Simulation summary

compound; system; theory; remark; ¹⁷O quadrupole coupling C_Q (eQV_zz/h) [MHz]
a-InGaZnO4 at a low density of 5.53 g/cm³; "O atom (bonded to 2 Ga and 1 Zn; 3.79 Å from the defect) at interstitial H (charge -1; as a hydroxyl; nearest metals Zn at 2.5 Å, Zn at 2.5 Å, In at 2.6 Å, Ga at 2.7 Å and Ga at 2.9 Å)"; HSE06 on r²SCAN geometries; "such values missed their lab check; a learned potential made the glass; metals trap two of the electrons, and in HSE06 such forms are almost never as stable as charge +1"; 6.41